First-principles data

With DFT-PBEsol, we obtain for tetragonal HfPt2In (P4/mmm, #123) an electronic DOS in a window of about ±0.2 eV centered on the Fermi energy of 0.474 states/eV per atom, a mean Fermi speed of 5.164 10⁵ m/s, a direction-averaged ωp of 4.670 eV, a free-carrier plasma energy in the ab plane of 4.872 eV, a Drude plasma energy ħω_p along the c axis of 4.237 eV and a (ρλ)_avg over directions of 13.25 10⁻¹⁶ Ω m².

Calculations on trigonal FeTaCSe2 (P3m1, #156) with BEEF-vdW yield a bulk modulus B0 of 34 GPa.